Au2RuF8 (P-1) by r2SCAN+rVV10 => formation energy from the elements -1.44 eV atom⁻¹
cubic Co₈N (Fm3̄m, #225) by r²SCAN => imaginary part of the interband dielectric function at 3 eV 18, imaginary part of the interband dielectric function at 5 eV 6.9
monoclinic tricobalt tetrasulfide (C2/m, #12) by HSE => computed smallest valence-to-conduction band separation at the same k-point 1.30 eV
double perovskite strontium yttrium tantalate by r2SCAN + spin-orbit coupling => spin splitting of the valence band 0.00 meV, k-linear spin-splitting coefficient of the valence band 0.00 eV Å, conduction-electron spin splitting 0.00 meV, conduction-band spin-splitting constant α 0.00 eV Å
triclinic ZnFe₂V₃O₁₁ (P1̄, #2) by r2SCAN+U => electron density-of-states effective mass 17 mₑ, electron effective density of states (Nc) at 300 K 1.8e+21 cm^-3, E(next same-spin CB) − E(lowest CB) 0.10 eV, effective hole mass 21 mₑ, valence-band density-of-states effective mass 13 mₑ, effective density of states at the valence band edge at 300 K 1.2e+21 cm^-3
monoclinic MgCoGe₂O₆ (P2₁/c, #14) by r2SCAN+U => nearest-neighbour bond length d(Ge–O) 1.71 Å, nearest-neighbour bond length d(Mg–O) 2.01 Å, nearest-neighbour bond length d(Co–O) 2.04 Å
orthorhombic CrPd₆Au₅ (Immm, #71) by r²SCAN => N(EF) including spin-orbit coupling 0.70 per eV per atom
Rh4Zn2AlSn (P4/mmm) by r²SCAN => density of electronic states at εF 0.17 per eV per atom
V8Al4C3N (P-3m1) by r²SCAN => EFG Vzz (N) 0.01 ×10²¹ V/m²
tetragonal Ti₄MnRh₅ (P4/mmm, #123) by r²SCAN => wavelength at the reflectance minimum 580 nm, dip reflectivity R_dip 46 %
tetragonal La₂Rh₃ZnP₄ (P4̄m2, #115) by r²SCAN => formation energy from the elements -1.12 eV atom⁻¹
Co(SH)S (P21/m) by r2SCAN + spin-orbit coupling => spin splitting of the valence band 0.00 meV, k-linear spin-splitting coefficient of the valence band 0.00 eV Å, conduction-electron spin splitting 0.00 meV, conduction-band spin-splitting constant α 0.00 eV Å
orthorhombic barium hexafluorostannate (Cmme, #67) by r²SCAN => cell volume per atom 14.7 A^3/atom
orthorhombic NaPd₃Si₂ (Imm2, #44) by r²SCAN => Pd 4d electron count per atom (filled states) 9.3, EF-referenced center of mass of the occupied Pd 4d partial DOS -3.79 eV, Si 3p electron count per atom (filled states) 2.9, EF-referenced center of mass of the occupied Si 3p partial DOS -4.12 eV
hexagonal YZn₅ (P6/mmm, #191) by r²SCAN => colour parameter L* 80, redness (a*) 3, CIE 1976 b* coordinate 4, C* 5
orthorhombic SrLa₄Bi₅ (Immm, #71) by r2SCAN+rVV10 => resistivity–mean free path product along the worst axis 56.6 ×10⁻¹⁶ Ω m²
hexagonal Sr₃Al₅ (P6₃/mmc, #194) by r²SCAN => imaginary part of the interband dielectric function at 3 eV 12, imaginary part of the interband dielectric function at 5 eV 4.3
rhombohedral Pd₄Al₃Ge (R3, #146) by r²SCAN => Pd 4d electron count per atom (filled states) 9.3, EF-referenced center of mass of the occupied Pd 4d partial DOS -4.31 eV, Al 3p electron count per atom (filled states) 2.1, EF-referenced center of mass of the occupied Al 3p partial DOS -4.52 eV, Ge 4s electron count per atom (filled states) 1.4, EF-referenced center of mass of the occupied Ge 4s partial DOS -9.57 eV
ZnPO3F (P-1) by r²SCAN => formation energy from the elements -2.32 eV atom⁻¹
orthorhombic V₂Mn₃Ga₃ (Immm, #71) by r²SCAN => Drude plasma frequency 2.61 eV, Fermi velocity vF (rms) 3.51 ×10⁵ m/s, product of resistivity and mean free path 27.3 ×10⁻¹⁶ Ω m², minimum plasma frequency 1.00 eV, maximum plasma frequency 3.27 eV, resistivity × MFP along the best axis 18.2 ×10⁻¹⁶ Ω m²
orthorhombic rubidium molybdate (Pnma, #62) by r²SCAN => hole effective mass along b 6.2 mₑ, hole effective mass along a 12 mₑ, effective hole mass along the crystallographic c axis 21 mₑ
K3Cu2MgF9 (P4/mmm) by r²SCAN => logarithmic volume derivative of the magnetic moment 0.03, inverse volume compressibility 84.4 GPa
hexagonal Zr₂CoAl₃ (P6₃/mmc, #194) by r²SCAN => logarithmic volume derivative of the magnetic moment 1.13, inverse volume compressibility 127 GPa
tetragonal LaMoN₂ (P4/mmm, #123) by r²SCAN => formation energy from the elements -1.17 eV atom⁻¹
monoclinic CaV₃(P₂O₇)₂ (P2₁/c, #14) by r2SCAN+U => EFG Vzz (Ca) -2.57 ×10²¹ V/m², asymmetry parameter η of the Ca EFG tensor 0.40, magnitude of the Ca quadrupole coupling constant 2.53 MHz, highest Ca NQR frequency 0.534 MHz
orthorhombic MgGaAs (Cmcm, #63) by r²SCAN => shear modulus 31.3 GPa, elastic modulus 80.6 GPa, Poisson's coefficient ν 0.29, density 4.57 g/cm³, inverse volume compressibility 63.4 GPa, universal elastic anisotropy index 1.6
monoclinic Cr₂SbS₂ (P2₁/m, #11) by r²SCAN => resistivity–mean free path product along the worst axis 128 ×10⁻¹⁶ Ω m²
orthorhombic Hf₂NiPt₅ (Pbam, #55) by r²SCAN => partial DOS of Hf 5d states at EF per eV and Hf atom 0.033, partial DOS of Ni 3d states at EF per eV and Ni atom 0.049, partial DOS of Pt 5d states at EF per eV and Pt atom 0.021
monoclinic Ba₄ONF₂ (P2/m, #10) by r²SCAN => Drude plasma frequency 3.37 eV, Fermi velocity vF (rms) 6.14 ×10⁵ m/s, product of resistivity and mean free path 26.8 ×10⁻¹⁶ Ω m², minimum plasma frequency 3.33 eV, maximum plasma frequency 3.41 eV, resistivity × MFP along the best axis 26.4 ×10⁻¹⁶ Ω m²
orthorhombic YSb₂ (Pnma, #62) by r2SCAN+rVV10 => Drude plasma frequency 3.23 eV, Fermi velocity vF (rms) 4.45 ×10⁵ m/s, product of resistivity and mean free path 22.6 ×10⁻¹⁶ Ω m², minimum plasma frequency 2.01 eV, maximum plasma frequency 4.10 eV, resistivity × MFP along the best axis 15.5 ×10⁻¹⁶ Ω m²
rhombohedral Mg₂Ag₂Zn₁₅ (R3̄m, #166) by r²SCAN => EFG Vzz (Mg) 0.00 ×10²¹ V/m², EFG Vzz (Ag) 5.01 ×10²¹ V/m², asymmetry parameter η of the Ag EFG tensor 0.00
ZnMn2Cl6 (C2/c) by r2SCAN+U+rVV10 => electron density-of-states effective mass 2.3 mₑ, electron effective density of states (Nc) at 300 K 8.7e+19 cm^-3, E(next same-spin CB) − E(lowest CB) 0.07 eV, effective hole mass 4.4 mₑ, valence-band density-of-states effective mass 5.3 mₑ, effective density of states at the valence band edge at 300 K 3.1e+20 cm^-3